Computed values

[PBEsol ΔSCF on r2SCAN+rVV10 geometries] hydroxylated m-HfO2(-111) with terminal and bridging OH coverages of 2.3 and 2.3 nm⁻², Cl atom (bonded to Si, and to Hf of the surface; Cl-Si 2.14 Å, Cl-surface Hf 2.96 Å) of intact adsorbed SiMeCl3, adsorbed at a surface density of 0.76 × 10¹⁴ per cm² (remark: not checked against measurements; at best metastable, as a reacted form is lower): core-level Cl 2p3/2 binding-energy shift (relative to Cl bonded to Si in gaseous SiMeCl3) = -1.38 eV